Simulation summary

We ran transition-state theory on ωB97M-V//r2SCAN+rVV10 on HCOOH adsorbed on amorphous SiO2 with 4.1 OH/nm² (A = 1.45 nm² per cell) (remark: not checked against measurements; one patch of a glass that a learned potential made; the slab has a lower form) and found that its Arrhenius activation energy of molecular desorption (250 °C) is 0.75 eV, its log10 of the rate constant of molecular desorption in s⁻¹ (150 °C) is 8.3, its log10 of the rate constant of molecular desorption in s⁻¹ (250 °C) is 10.0, its log10 of the rate constant of molecular desorption in s⁻¹ (350 °C) is 11.2 and its log10 of the rate constant of molecular desorption in s⁻¹ (450 °C) is 12.0.